With r²SCAN, we obtain for monoclinic Hf$_2$TiN$_2$ (hafnium titanium nitride) in C2/m an e-ph-limited resistivity at 300 K, minimised over current direction of 25.85 μΩ-cm.
Calculations on tetragonal Ga$_4$Si (gallium silicide) in I4/m with r²SCAN yield a net spin moment of 0.00 μB/atom.
Calculations on tetragonal NaAgI$_2$ (sodium silver iodide) in P4/mmm with r2SCAN+rVV10 yield a cell volume per atom of 29.8 Å3/atom.
With r²SCAN, we obtain for cubic TiTa$_3$C$_4$ (titanium tantalum carbide) in Pm$\bar{3}$m a modulus of elasticity in shear of 235 GPa and an elastic modulus of 568 GPa.
Calculations on triclinic HfTiNb$_2$O$_6$N$_2$ in P$\bar{1}$ with r²SCAN yield a cell volume per atom of 10.7 Å3/atom.
With r2SCAN+rVV10, we obtain for rhombohedral In$_7$As$_5$S$_3$ in R3m a net spin moment of 0.00 μB/atom.
Calculations on cubic cadmium polonide in F$\bar{4}$3m with r²SCAN yield a modulus of elasticity in shear of 11 GPa and an elastic modulus of 31 GPa.
With r2SCAN+rVV10, we obtain for tetragonal RbTe$_2$ (rubidium telluride) in I4/mmm a heat of formation of -0.68 eV/atom.
With r2SCAN+D4, we obtain for rhombohedral Bi$_2$CdSe$_2$S$_2$ in R$\bar{3}$m a cell volume per atom of 25.9 Å3/atom.
Calculations on cubic intermetallic Pd$_2$Al in Fm$\bar{3}$m with GGA-PBEsol yield a net spin moment of 0.00 μB/atom.
With HSE, we obtain for trigonal LiAlGeSi$_6$As$_2$ in P3m1 a lattice thermal conductivity along the a axis at 300 K from the Boltzmann transport equation with HSE06 of 36.49 W/mK, a κ$_L$ along b at 300 K (BTE, HSE06) of 36.49 W/mK, a lattice thermal conductivity along the c axis at 300 K (BTE, HSE06) of 4.44 W/mK, a κ-weighted median phonon MFP (HSE06, BTE, 300 K) of 101.3 nm, an isotopically pure mean κ$_L$ at 300 K (HSE06, BTE) of 27.00 W/mK and a 4ph share of the total scattering rate of heat-carrying phonons at 300 K (HSE06 phonon BTE) of 9.1 %.
With HSE, we obtain for TlYS2 in R-3m a calculated E$_{gap}$ of 2.07 eV.
With Boltzmann equation in r2SCAN, we obtain for LaNdAl2O6 in R32 (temperature: 300) a r2SCAN direction-averaged lattice thermal conductivity κ$_L$ at 300 K of 6.9 W/mK, a minimum over directions of the lattice thermal conductivity κ$_l$ at 300 K from r2SCAN Boltzmann transport of 6.21 W/mK, a lattice thermal conductivity anisotropy ratio κ$_{max}$/κ$_{min}$ at 300 K (BTE, r2SCAN) of 1.35, a mean relative phonon linewidth at 300 K (BTE, r2SCAN) of 2.31 % and an off-diagonal fraction κ$_{OD}$/κ$_L$ at 300 K (BTE, r2SCAN) of 10.39 %.
Calculations on SnTe in R3m with r²SCAN yield a crystallographic density D$_x$ of 6.22 g/cm3, an energy relative to competing phases of -37 meV per atom and an E$_{coh}$ of 3.03 eV/atom. As measured, SnTe (Fm-3m) has a cohesive energy of 568 kJ/mol (heats of formation). As measured, SnTe (cubic, Fm-3m) has a density of 6.45 g/cm³.
Calculations on trigonal Bi$_2$Mg$_2$Te$_5$ (bismuth magnesium telluride) in P$\bar{3}$m1 with r2SCAN+rVV10 yield a crystallographic density D$_x$ of 6.53 g/cm3, an energy relative to competing phases of 21 meV per atom and an E$_{coh}$ of 2.93 eV/atom.
Calculations on cubic HgPtTe (mercury platinum telluride) in F$\bar{4}$3m with r2SCAN+rVV10 yield a calculated E$_{gap}$ of 0.00 eV.